First-principles data

formula  space group  case  functional  remark  result
gas-phase protolysis Ti(N(CH3)2)3Cp + HCl → Ti(N(CH3)2)3Cl + CpH  -  -  PW6B95-D3(BJ)//ωB97X-D3(BJ)  the same calculation in ωB97M-V missed its lab check on transition metals' reaction enthalpies  enthalpy change from reactants to products at 298 K -45.0 kJ/mol
N_O near the a-HfO₂/a-InGaZn₄O₇ interface  -  at a depth of 0.2 Å in amorphous InGaZn₄O₇ from interface 2, with 2 Hf and 1 Zn nearest neighbors  HSE06 hybrid DFT  one site in one model  total spin magnetization in charge state +3 0.00 μ_B; d_min of the N atom (bond to O, q = +3) 1.412 Å; partial charge of the nitrogen atom from intrinsic atomic orbitals, charge state +3 -0.17 e
single Nb atom adsorbed on Rh(110)  -  -  DFT (PBEsol)  the adatom is metastable, as it's lower once it enters or rearranges the surface  energy change on swapping places with a surface atom -0.559 eV
amorphous In-Zn mixed oxide with a molar In-to-Zn ratio of 1:2  -  O atom (bonded to 4 Zn; 2.85 Å from the defect) at interstitial H (charge -1; as H on metal; nearest metals Zn at 1.9 Å, In at 1.9 Å, Zn at 1.9 Å, Zn at 3.2 Å and Zn at 3.2 Å)  HSE06 on r2SCAN geometries  such values missed their lab check; a learned potential made the glass; usually not the lowest form at this charge; includes a lasting rearrangement of the glass  nuclear quadrupole coupling constant C_Q of ¹⁷O -1.72 MHz
Cu  Fm-3m  ordered alloy with Ga on 1 of 16 Cu sites, neutral Cu15Ga cell of symmetry Im-3m, in tension along [110], other stresses relaxed  RPBE  not checked against measurements; earlier instabilities weren't tested  tensile σ_ideal (first true-stress peak) 4.20 GPa; ε_eng at peak tensile stress 7.5 %; relative change in ideal tensile strength (ITS) compared with the undoped material -5.1 %
Ge₄S₃Se  P1̄, triclinic  tantalum interstitial (Taᵢ), ordered phase of the alloy  r2SCAN+rVV10 with HSE06 band edges  a lower state may be missing; a charge may not be stable  E_ZPL (electron capture, initial charge +2) 0.84 eV
step Ta(N(CH₃)₂)4(NH₃)* → Ta(N(CH₃)₂)4(NH₂)* + H* on the (101̄1) facet of ε-TaN with N termination  -  -  optB88-vdW//rev-vdW-DF2  the same calculation in rev-vdW-DF2 missed its lab check  activation barrier relative to the adsorbed reactant 0.50 eV
splitting of surface-bound HCHO into surface-bound CH₂ and one O adatom on Mo(110) with C6H5C2H5 preadsorbed at an areal density of 1.7 nm⁻²  -  1.75 nm² cell, PhEt: ethylbenzene  RPBE//rev-vdW-DF2  the search may have missed a lower arrangement of the layer; any barrier to entering the layer is left out  ETS − E(gas-phase reactant) -0.81 eV
Si(100)-(2×1):F with F–Si–Si–F dimers  -  C atom (bonded to 2 H, C and Al; one of 3 alike) of intact adsorbed AlEt3, θ = 0.85 nm⁻²  r2SCAN ΔSCF on r2SCAN+rVV10 geometries  not checked against measurements; at best metastable, as a reacted form is lower  C 1s binding energy shift relative to C bonded to 2 H, C and Al in gas-phase triethylaluminum -1.09 eV; initial-state C 1s binding-energy shift with respect to C bonded to 2 H, C and Al in the gas-phase AlEt3 molecule -0.01 eV; final-state part of the C 1s CLS vs. C bonded to 2 H, C and Al in gas-phase triethylaluminum -1.08 eV
interstitially incorporated O close to where an amorphous SiO₂ film meets a single layer of MoS₂  -  0.1 Å into the monolayer MoS2 from interface 1, bonded to 1 S at charge 0, bonded to 1 S at charge -2  r2SCAN+rVV10  one site in one model; one charge is only metastable; includes a wider rearrangement of the stack; not converged with the cell's size; a charge may be bound only by the small cell; the same calculation in HSE06 missed its lab check  energy separation from the monolayer MoS₂ VBM up to the (-1/-2) transition level 2.05 eV
wurtzite GaN  -  defect pair of iron replacing gallium and the lithium interstitial (Fe_Ga–Liᵢ), charge +1, spin 5/2, about Cs symmetry, nucleus: Ga with 4 N at 1.94 to 1.95 Å, 3.19 Å from the atom with the most spin  PBEsol on HSE06 geometries  the isotropic part lacks core polarization  isotropic hyperfine parameter a(⁶⁹Ga) 8.01 MHz; Ga-69 dipolar hyperfine constant A_dip (A∥ = A_iso + 2A_dip) 1.39 MHz
4H-CSi  -  defect pair of gallium replacing silicon and oxygen replacing carbon (Ga_Si–O_C), most favourable atomic arrangement for each defect charge  HSE06 hybrid DFT  not checked against measurements  (0/-) thermodynamic transition level above the valence band edge 2.93 eV; pressure coefficient of the (0/-1) transition level relative to the valence band maximum 11 meV/GPa; pressure coefficient of the depth of the (0/-1) charge transition level below the conduction band edge -9 meV/GPa
HfB2  P6/mmm  F migration by the interstitial mechanism, in the fastest direction, within the (001) plane  r2SCAN + harmonic transition-state theory  not checked against measurements; most of the impurity would be trapped at vacancies, so a measured diffusivity would be lower  common logarithm of the diffusion constant in m² s⁻¹ at 100 °C -25.6; common logarithm of the diffusion constant in m² s⁻¹ at 400 °C -16.9; common logarithm of the diffusion constant in m² s⁻¹ at 800 °C -12.8; diffusion activation energy Q (from the slope of the Arrhenius plot at 400 °C) 1.45 eV; log10 of the diffusion pre-exponential factor D0 (m²/s) at 400 °C -6.0
MoS₂ multilayer (6 layers, AbA/BcB/AbA/BcB/CaC/BcB stacking, bottom to top)  -  bottom-up stacking notation, uppercase anions  r2SCAN+rVV10  -  interlayer gap d between layers 1 and 2 from the bottom, measured between facing atomic planes 3.103 Å; interlayer gap d between layers 2 and 3 from the bottom, measured between facing atomic planes 3.094 Å; interlayer gap d between layers 3 and 4 from the bottom, measured between facing atomic planes 3.093 Å; interlayer gap d between layers 4 and 5 from the bottom, measured between facing atomic planes 3.094 Å; interlayer gap d between layers 5 and 6 from the bottom, measured between facing atomic planes 3.104 Å
H interstitial in an amorphous In-Si mixed oxide (In:Si = 14:1 by moles of metal)  -  site-averaged value  r2SCAN + transition-state theory  a learned potential made the glass; not checked against measurements; in r2SCAN it would probably ionise first at some sites  log10(rate/s⁻¹) at T = 100 °C, metal-bound H hopping to another metal by the lowest-barrier path, charge -1 1.9; log10(rate/s⁻¹) at T = 250 °C, metal-bound H hopping to another metal by the lowest-barrier path, charge -1 5.2; log10(rate/s⁻¹) at T = 400 °C, metal-bound H hopping to another metal by the lowest-barrier path, charge -1 7.0
α-cristobalite SiO2(101) with 4.9 single silanols per nm²  -  Se atom (in C5H14OSbSeSi; bonded to Si and Sb) of the adsorbed product of the step O-Sb(OEt)2* + Se(SiMe3)2 → O-Sb(OEt)(Se(SiMe3))* + SiMe3(OEt) (earlier: Sb(OEt)3 binds at O-H and loses OEt as EtOH), coverage 0.61 per nm²  r2SCAN ΔSCF on r2SCAN+rVV10 geometries  not checked against measurements; the product may have lower forms; less sure, as electrons probably drifted into a level that the hole pulls down  core-level Se 3d5/2 binding-energy shift (relative to Se bonded to 2 Si in gaseous Se(SiMe3)2) -0.02 eV; final-state (screening) part of the Se 3d5/2 shift (relative to Se bonded to 2 Si in gaseous Se(SiMe3)2) -0.85 eV